When CaHfS3 (calcium hafnium sulfide) (R-3, rhombohedral) is calculated with r²SCAN, the onset energy of strong light absorption (abs. coeff. 10/μm) is 2.918 eV, the reflectance at 589 nm is 22.21 %, the n(589 nm) is 2.783, the extinction coefficient κ (λ = 589 nm) is 0.000, the n(193 nm) is 2.366 and the extinction coefficient κ (λ = 193 nm) is 1.487.

When Al4GaInSb4P2 (Cm, monoclinic) is calculated with r²SCAN, the onset energy of strong light absorption (abs. coeff. 10/μm) is 2.340 eV, the reflectance at 589 nm is 34.61 %, the n(589 nm) is 3.841, the extinction coefficient κ (λ = 589 nm) is 0.244, the n(193 nm) is 1.002 and the extinction coefficient κ (λ = 193 nm) is 2.409.

We ran DSH on BiCl3 (bismuth chloride) (Pmmn, orthorhombic) and found that its onset energy of strong light absorption (abs. coeff. 10/μm) is 5.681 eV, its reflectance at 589 nm is 12.02 %, its n(589 nm) is 2.062, its extinction coefficient κ (λ = 589 nm) is 0.000, its n(193 nm) is 2.905 and its extinction coefficient κ (λ = 193 nm) is 1.016.

When chalcopyrite CuBSe2 (I-42d) (-1.5% biaxial strain in the (001) plane) is calculated with GGA-PBEsol, the onset energy of strong light absorption (abs. coeff. 10/μm) is 2.437 eV, the reflectance at 589 nm is 35.24 %, the n(589 nm) is 3.921, the extinction coefficient κ (λ = 589 nm) is 0.059, the n(193 nm) is 2.564 and the extinction coefficient κ (λ = 193 nm) is 2.093.

When CdI3 (C2, monoclinic) is calculated with GGA-PBEsol, the onset energy of strong light absorption (abs. coeff. 10/μm) is 2.149 eV, the reflectance at 589 nm is 30.70 %, the n(589 nm) is 3.451, the n(193 nm) is 2.161 and the extinction coefficient κ (λ = 193 nm) is 1.228.

Measurements on unstrained ZnS (zincblende, F-43m) find a refractive index of 2.25 (at 10600 nm). When 4H-zinc sulfide (ε_biax = +0.5% in the (11-20) plane) is calculated with v2-sregTM, the onset energy of strong light absorption (abs. coeff. 10/μm) is 3.793 eV, the reflectance at 589 nm is 20.11 %, the n(589 nm) is 2.626, the extinction coefficient κ (λ = 589 nm) is 0.001, the n(193 nm) is 2.372 and the extinction coefficient κ (λ = 193 nm) is 2.128.

When CdPb3Se4 (Amm2, orthorhombic) (at 1 gigapascals) is calculated with M08-SO, the onset energy of strong light absorption (abs. coeff. 10/μm) is 3.519 eV, the reflectance at 589 nm is 29.58 %, the n(589 nm) is 3.385, the n(193 nm) is 1.728 and the extinction coefficient κ (λ = 193 nm) is 2.979.

When CuYO3 (Pbcm, orthorhombic) is calculated with r2SCANh (remark: doubtful: the result may have an error that comes from the set-up or the analysis), the onset energy of strong light absorption (abs. coeff. 10/μm) is 2.562 eV, the reflectance at 589 nm is 23.64 %, the n(589 nm) is 2.892, the n(193 nm) is 1.645 and the extinction coefficient κ (λ = 193 nm) is 0.510.

When VNbLu2O8 (C2, monoclinic) (at 4.5 gigapascals) is calculated with GGA-PBEsol, the onset energy of strong light absorption (abs. coeff. 10/μm) is 3.076 eV, the reflectance at 589 nm is 20.32 %, the n(589 nm) is 2.642, the extinction coefficient κ (λ = 589 nm) is 0.000 and the n(193 nm) is 2.238.

When KBiSn2O6 (R3) (on the lattice of KBiTi2O6) is calculated with DSH, the onset energy of strong light absorption (abs. coeff. 10/μm) is 6.168 eV, the reflectance at 589 nm is 10.68 %, the n(589 nm) is 1.971, the extinction coefficient κ (λ = 589 nm) is 0.000, the n(193 nm) is 2.803 and the extinction coefficient κ (λ = 193 nm) is 0.267.

We ran HSEsol on Ga5H9 (I4mm) and found that its onset energy of strong light absorption (abs. coeff. 10/μm) is 3.792 eV, its reflectance at 589 nm is 12.81 %, its n(589 nm) is 2.115, its extinction coefficient κ (λ = 589 nm) is 0.000, its n(193 nm) is 1.946 and its extinction coefficient κ (λ = 193 nm) is 1.399.

When Hg3BeTeS3 (Amm2, orthorhombic) is calculated with r²SCAN, the onset energy of strong light absorption (abs. coeff. 10/μm) is 2.053 eV, the reflectance at 589 nm is 28.66 %, the n(589 nm) is 3.214, the extinction coefficient κ (λ = 589 nm) is 0.512, the n(193 nm) is 2.102 and the extinction coefficient κ (λ = 193 nm) is 1.516.

We ran evGW@r2SCAN on Ca2TiSe4 (Cmmm) and found that its onset energy of strong light absorption (abs. coeff. 10/μm) is 2.645 eV, its reflectance at 589 nm is 21.61 %, its n(589 nm) is 2.738, its extinction coefficient κ (λ = 589 nm) is 0.000, its n(193 nm) is 2.066 and its extinction coefficient κ (λ = 193 nm) is 0.904.

We ran TASK on ScLaOSe2 (P4/nmm, tetragonal) and found that its onset energy of strong light absorption (abs. coeff. 10/μm) is 2.861 eV, its reflectance at 589 nm is 21.31 %, its n(589 nm) is 2.714, its extinction coefficient κ (λ = 589 nm) is 0.042, its n(193 nm) is 1.910 and its extinction coefficient κ (λ = 193 nm) is 0.918.

We ran GGA-PBEsol on AuScLu2O6 (P-1, triclinic) and found that its onset energy of strong light absorption (abs. coeff. 10/μm) is 2.603 eV, its reflectance at 589 nm is 21.78 %, its n(589 nm) is 2.748, its extinction coefficient κ (λ = 589 nm) is 0.069, its n(193 nm) is 2.320 and its extinction coefficient κ (λ = 193 nm) is 1.388.

We ran GGA-PBEsol on zircon scandium vanadate (-3.6% [001] uniaxial strain, lateral dimensions fixed) and found that its onset energy of strong light absorption (abs. coeff. 10/μm) is 3.657 eV, its reflectance at 589 nm is 19.26 %, its n(589 nm) is 2.564, its extinction coefficient κ (λ = 589 nm) is 0.000, its n(193 nm) is 2.555 and its extinction coefficient κ (λ = 193 nm) is 1.593.

We ran PBE0-1/3 on La7YO12 (Pm) (at 6 GPa) and found that its onset energy of strong light absorption (abs. coeff. 10/μm) is 6.556 eV, its reflectance at 589 nm is 11.39 %, its n(589 nm) is 2.019, its extinction coefficient κ (λ = 589 nm) is 0.000, its n(193 nm) is 2.494 and its extinction coefficient κ (λ = 193 nm) is 0.110.

When AuS2Cl (C222_1, orthorhombic) (+0.5% strain applied along the [100] axis) is calculated with r2SCAN+D3(BJ), the onset energy of strong light absorption (abs. coeff. 10/μm) is 1.499 eV, the reflectance at 589 nm is 46.33 %, the n(589 nm) is 3.494, the extinction coefficient κ (λ = 589 nm) is 2.417, the n(193 nm) is 2.009 and the extinction coefficient κ (λ = 193 nm) is 1.245.

When InCd2NaS4 (Amm2, orthorhombic) is calculated with B1WC, the onset energy of strong light absorption (abs. coeff. 10/μm) is 3.284 eV, the reflectance at 589 nm is 17.74 %, the n(589 nm) is 2.442, the extinction coefficient κ (λ = 589 nm) is 0.163, the n(193 nm) is 2.327 and the extinction coefficient κ (λ = 193 nm) is 1.322.

When PbSrSbBr (R3m) is calculated with SCAN, the onset energy of strong light absorption (abs. coeff. 10/μm) is 1.772 eV, the reflectance at 589 nm is 33.74 %, the n(589 nm) is 3.601, the extinction coefficient κ (λ = 589 nm) is 0.755, the n(193 nm) is 0.887 and the extinction coefficient κ (λ = 193 nm) is 1.244.

When HgNa2SiSSe3 (Cm, monoclinic) is calculated with r2SCANh, the onset energy of strong light absorption (abs. coeff. 10/μm) is 3.010 eV, the reflectance at 589 nm is 19.51 %, the n(589 nm) is 2.582, the extinction coefficient κ (λ = 589 nm) is 0.000, the n(193 nm) is 2.229 and the extinction coefficient κ (λ = 193 nm) is 1.174.

When TlSnAgS3 (Cmcm, orthorhombic) (ε_biax = +1.6% in the (001) plane) is calculated with HSE, the onset energy of strong light absorption (abs. coeff. 10/μm) is 2.075 eV, the reflectance at 589 nm is 33.94 %, the n(589 nm) is 3.716, the n(193 nm) is 1.495 and the extinction coefficient κ (λ = 193 nm) is 1.884.

When Y2ScGaO6 (R-3) (on the lattice of Y2ScAlO6) is calculated with B1WC, the onset energy of strong light absorption (abs. coeff. 10/μm) is 6.707 eV, the reflectance at 589 nm is 11.45 %, the n(589 nm) is 2.023, the extinction coefficient κ (λ = 589 nm) is 0.000, the n(193 nm) is 2.676 and the extinction coefficient κ (λ = 193 nm) is 0.018.

When Li2BaSiS3Se (P1, triclinic) is calculated with r²SCAN, the onset energy of strong light absorption (abs. coeff. 10/μm) is 4.351 eV, the reflectance at 589 nm is 15.31 %, the n(589 nm) is 2.286, the extinction coefficient κ (λ = 589 nm) is 0.000, the n(193 nm) is 2.584 and the extinction coefficient κ (λ = 193 nm) is 1.487.

Measurements on N2 (solid) at ambient pressure find a refractive index of 1.22 (at 488 nm, 60 K). We ran r2SCAN+D3(BJ) on N (P63/mmc) (at 1 GPa) and found that its onset energy of strong light absorption (abs. coeff. 10/μm) is 7.943 eV, its reflectance at 589 nm is 3.514 %, its n(589 nm) is 1.461, its extinction coefficient κ (λ = 589 nm) is 0.000, its n(193 nm) is 1.617 and its extinction coefficient κ (λ = 193 nm) is 0.000.

We ran r²SCAN on Nb2ZrCaO8 (I-4m2, tetragonal) ([110], [001] shear strain component = +3%) and found that its onset energy of strong light absorption (abs. coeff. 10/μm) is 4.724 eV, its reflectance at 589 nm is 13.54 %, its n(589 nm) is 2.164, its extinction coefficient κ (λ = 589 nm) is 0.000, its n(193 nm) is 2.513 and its extinction coefficient κ (λ = 193 nm) is 1.076.

We ran r2SCAN+D3(BJ) on CuF3 (copper(III) fluoride) (C2/m, monoclinic) ([010], [001] shear strain component = +1.5%) and found that its onset energy of strong light absorption (abs. coeff. 10/μm) is 2.162 eV, its reflectance at 589 nm is 20.58 %, its n(589 nm) is 2.591, its extinction coefficient κ (λ = 589 nm) is 0.394, its n(193 nm) is 0.579 and its extinction coefficient κ (λ = 193 nm) is 0.196.

We ran r2SCANh on In3Al3Sb2As4 (P3m1) and found that its onset energy of strong light absorption (abs. coeff. 10/μm) is 2.528 eV, its reflectance at 589 nm is 31.68 %, its n(589 nm) is 3.556, its extinction coefficient κ (λ = 589 nm) is 0.251, its n(193 nm) is 1.384 and its extinction coefficient κ (λ = 193 nm) is 2.647.

When Mg3Nb2O8 (C2/m) is calculated with TASK, the onset energy of strong light absorption (abs. coeff. 10/μm) is 5.751 eV, the reflectance at 589 nm is 9.535 %, the n(589 nm) is 1.893, the extinction coefficient κ (λ = 589 nm) is 0.000, the n(193 nm) is 2.563 and the extinction coefficient κ (λ = 193 nm) is 1.033.

We ran N12-SX on GaVO4 (gallium vanadate) (I4_1/amd, tetragonal) and found that its onset energy of strong light absorption (abs. coeff. 10/μm) is 4.965 eV, its reflectance at 589 nm is 13.34 %, its n(589 nm) is 2.151, its extinction coefficient κ (λ = 589 nm) is 0.000, its n(193 nm) is 2.400 and its extinction coefficient κ (λ = 193 nm) is 0.955.

When Tl4CdHgS4 (P2/m) (on the lattice of Tl4CdHgSe4) is calculated with r²SCAN, the onset energy of strong light absorption (abs. coeff. 10/μm) is 2.346 eV, the reflectance at 589 nm is 29.54 %, the n(589 nm) is 3.357, the extinction coefficient κ (λ = 589 nm) is 0.271, the n(193 nm) is 1.304 and the extinction coefficient κ (λ = 193 nm) is 1.667.

We ran r²SCAN on MgCdTe2 (Amm2) (+3% uniaxial strain along [010], other dimensions held) and found that its onset energy of strong light absorption (abs. coeff. 10/μm) is 2.786 eV, its reflectance at 589 nm is 22.28 %, its n(589 nm) is 2.776, its extinction coefficient κ (λ = 589 nm) is 0.172, its n(193 nm) is 1.699 and its extinction coefficient κ (λ = 193 nm) is 2.486.